Calculated properties

DFT (PBE) gives the (100) surface plane of Ir1 Si2 Ti1 (#11) (9.2 Å thick) a work function of 4.00 eV.
As measured, Mn1 Sb1 (P63/mmc) has a = 4.13, c = 5.79 Å (NiAs type (B8)) and a density of 6.9 g/cm³ (hexagonal, 298 K). DFT (PBEsol) gives Mn1 Sb1 (#194) a lattice constant a of 3.988 Å, a lattice constant c of 5.458 Å, a density of 7.807 g/cm³, a mean distance to the nearest neighbour of 2.676 Å and a shortest distance between two atoms of 2.676 Å.
In the lab, Fe (phase not stated) shows a mean surface energy of 2 J/m² (high temperature, creep of wires). PW91 predicts that the (111) surface plane of Fe (#225) (9.8 Å thick) (remark: doubtful: it includes the strain energy of another functional's geometry) has a surface energy of 2.71 J/m².
hybrid DFT (HSE06) gives a Sn atom occupying a Sb lattice site in As2 In3 Sb1 (#156) (1 out of 4) (remark: doubtful) a net spin moment of the cell of 0.500 μB and a largest spin moment on one atom of 0.134 μB.